First-principles data

Q: What does r2SCAN+rVV10 give for triclinic ClF3 (chlorine trifluoride) [No. 2]?
A: The formation energy per atom is -0.72 eV atom⁻¹.

Task: estimate the GGA-PBE result for Lu3O3(BO3) [P63/m].
Answer: formation energy per atom -3.20 eV atom⁻¹

Task: estimate the r2SCAN+rVV10 result for perovskite BiRhO3.
Answer: formation energy per atom -1.14 eV atom⁻¹

Task: estimate the r²SCAN result for monoclinic Co2FeSe4 [No. 12].
Answer: formation energy per atom -0.30 eV atom⁻¹

Q: What does GGA-PBE give for tetragonal Ba3CrTe4Br [No. 140]?
A: The formation energy per atom is -1.33 eV atom⁻¹.

Task: estimate the r²SCAN result for C15 LaMg2.
Answer: formation energy per atom -0.15 eV atom⁻¹

Q: What does r2SCAN+D4 give for triclinic P4S16 [No. 2]?
A: The formation energy per atom is -0.12 eV atom⁻¹.

Q: What does r2SCAN+rVV10 give for tetragonal Ba2SbH [No. 129]?
A: The formation energy per atom is -1.12 eV atom⁻¹.

Q: What does r2SCAN+U give for tetragonal CsBa2Cr2F11 [No. 139]?
A: The formation energy per atom is -3.56 eV atom⁻¹.

Q: What does r²SCAN give for tetragonal RbNaPdH2 [No. 129]?
A: The formation energy per atom is -0.25 eV atom⁻¹.

Task: estimate the r²SCAN result for cubic ordered Cs0.5Li0.5Sn [No. 227].
Answer: formation energy per atom -0.37 eV atom⁻¹

Task: estimate the r2SCAN+U result for monoclinic CrSbO4 (chromium antimonate) [No. 14].
Answer: formation energy per atom -1.99 eV atom⁻¹

Q: What does r²SCAN give for orthorhombic ThSn [No. 63] (NM calculation)?
A: The formation energy per atom is -0.63 eV atom⁻¹.

Q: What does HSEsol give for monoclinic RaSrI4 [No. 11]?
A: The formation energy per atom is -1.92 eV atom⁻¹.

Q: What does r²SCAN give for rhombohedral CuNbO3 [No. 161]?
A: The formation energy per atom is -2.10 eV atom⁻¹.

Task: estimate the r²SCAN result for Li2MgGeO4 [Imma].
Answer: formation energy per atom -2.30 eV atom⁻¹

Q: What does r²SCAN give for hexagonal ScVC2 [No. 187]?
A: The formation energy per atom is -0.63 eV atom⁻¹.

Q: What does r2SCAN+rVV10 give for tetragonal RbMnBi [No. 129]?
A: The formation energy per atom is -0.38 eV atom⁻¹.

Q: What does r²SCAN give for tetragonal NbMn4Al8 [No. 139]?
A: The formation energy per atom is -0.25 eV atom⁻¹.

Task: estimate the r²SCAN result for TlAgF6 [P21/c].
Answer: formation energy per atom -1.54 eV atom⁻¹

Q: What does r2SCAN+rVV10 give for rhombohedral Rb3Sb7 [No. 148]?
A: The formation energy per atom is -0.32 eV atom⁻¹.

Q: What does HSE06+D3 give for monoclinic C4N4Te4 [No. 12]?
A: The formation energy per atom is 0.62 eV atom⁻¹.

Q: What does r2SCAN+rVV10 give for rhombohedral MgCr2MoO6 [No. 146]?
A: The formation energy per atom is -2.42 eV atom⁻¹.

Q: What does GGA-PBE give for tetragonal LaNiSi [No. 109]?
A: The formation energy per atom is -0.72 eV atom⁻¹.

Q: What does r²SCAN give for hexagonal Ba3CdGa2Si3 [No. 189]?
A: The formation energy per atom is -0.52 eV atom⁻¹.

Q: What does GGA-PBE give for EuRhSi [P4/nmm]?
A: The formation energy per atom is -0.88 eV atom⁻¹.

Q: What does GGA-PBE give for trigonal Cr2MoO6 [No. 149]?
A: The formation energy per atom is -1.90 eV atom⁻¹.

Task: estimate the r²SCAN result for cubic Hf3Ni3Sb2As2 [No. 199].
Answer: formation energy per atom -0.70 eV atom⁻¹

Q: What does r²SCAN give for tetragonal Sr2AuIn7 [No. 99]?
A: The formation energy per atom is -0.49 eV atom⁻¹.

Q: What does r²SCAN give for monoclinic Na3SbF6 [No. 12]?
A: The formation energy per atom is -2.73 eV atom⁻¹.

Q: What does GGA-PBE give for CuAlO2 [I-4m2]?
A: The formation energy per atom is -1.92 eV atom⁻¹.

Q: What does GGA-PBE give for RbSiBO4 [P31c]?
A: The formation energy per atom is -2.45 eV atom⁻¹.